Crystal; System; Functional; Remark; Result
Co solute at the (21-31) twin boundary in hexagonal close-packed Ru; one impurity atom per 0.93 nm²; RPBE; the same calculation in r2SCAN missed its lab check; E_seg at the most favorable segregation site, relative to a substitutional site in bulk Ru (negative if bound) -0.42 eV
Ru(0001)/β-Si3N4(0001) CSL heterointerface containing Mg; one solute atom per 1.58 nm², with Si3N4 strained 2.6% and 2.6% to fit a 25:3 surface-cell match at 30° rotation; RPBE; "not checked against measurements; an idealized interface, with no sites tried inside the Si3N4"; E_seg at the most favorable segregation site, relative to a substitutional site in bulk Ru (negative if bound) -1.68 eV
W segregant at the N-terminated Ru(0001)/TiN(111) coincidence interface; solute replacing Ru, d = 0.8 Å from the interface plane, solute density 1/1.01 nm⁻², coincidence cell 16:13, twist 13.9°, ε(TiN) = 0.3%, 0.3%; r²SCAN; "not checked against measurements; an idealized interface, with no sites tried inside the TiN"; energy change on moving the solute from a substitutional site in bulk Ru to the segregation site -0.85 eV
Al at the coincidence interface of Ru(0001) with Al-terminated α-Al2O3(0001); one solute atom per 0.76 nm², with Al2O3 strained -1.6% and -1.6% to fit a 3:1 surface-cell match at 30° rotation; RPBE; "not checked against measurements; an idealized interface, with no sites tried inside the Al2O3; the cell's two interfaces act on each other across the thin layer"; E_seg at the most favorable segregation site, relative to a substitutional site in bulk Ru (negative if bound) -0.66 eV